Calculated properties

According to r2SCAN+SOC, a 2D form of TiTe2 has a N(E) within ~0.2 eV of E_F of 0.425 states/eV per atom.
At the PBEsol level, AlAg3Cu4 (Pmm2) shows a N(E) within ~0.2 eV of E_F of 0.278 states/eV per atom.
According to WC, NiPtCuAl3 (Pmm2) has a N(E) within ~0.2 eV of E_F of 0.433 states/eV per atom.
According to PBEsol, HfZr2N (Cmc21) (-4.5% biaxial strain in the (010) plane, other dimensions held) has a N(E) within ~0.2 eV of E_F of 0.618 states/eV per atom, a total energy per atom referenced to zero strain of 80.83 meV atom⁻¹ and an average in-plane stress (tensile positive) of -18.05 GPa.
According to r²SCAN, V2CuGa (Ama2) (remark: doubtful) has a N(E) within ~0.2 eV of E_F of 0.857 states/eV per atom.
According to HSE06, WNb5Al2 (P-4m2) (on the lattice of WMo5Al2) has a N(E) within ~0.2 eV of E_F of 0.844 states/eV per atom.
At the PBEsol level, Nd2MnO4 (I4/mmm) (remark: doubtful: the average over energy may be far from the value at the Fermi level itself, and can even change the other way) shows a N(E) within ~0.2 eV of E_F of 1.823 states/eV per atom.
At the PBEsol level, Ba2CoOsO6 (I4/mmm) (on the lattice of Sr2CoOsO6) shows a N(E) within ~0.2 eV of E_F of 0.772 states/eV per atom, a spin polarization ratio near the Fermi energy of 23.78 %, a G_H of 82.39 GPa, a modulus of elasticity (Hill average) of 218.5 GPa, a maximum site-projected spin moment of 2.521 Bohr magnetons and a polycrystalline Poisson's ratio ν (Hill average) of 0.326.